Calculated properties

| Formula | Space group | Case | Method | Remark | γ_surf [J m⁻²] |
|---|---|---|---|---|---|
| Hf6ReZn5 | Cmmm | (132)-oriented surface | DFT-PBEsol | - | 2.07 |
| Ho3As5O12 | R3 | (10-10)-oriented surface | DFT-r2SCAN | - | 0.71 |
| InAlSe2 | C2/c | (001) surface | r2SCAN+rVV10 | - | 0.17 |
| Cs2CrO4 | Pnma | (001) surface, no spin | DFT-r2SCAN | - | 0.20 |
| LiCuAl2Te4 | I-4 | (102)-oriented surface | r2SCAN+rVV10 | - | 0.54 |
| LiSrSb | Pnma | (013)-oriented surface | r2SCAN+rVV10 | - | 0.79 |
| Pt6CuGa | Fm-3m | (110) surface | DFT-r2SCAN | - | 1.81 |
| Cu2NS4 | Pca21 | (101) surface | r2SCAN+rVV10 | perhaps lowered by a distortion | 0.59 |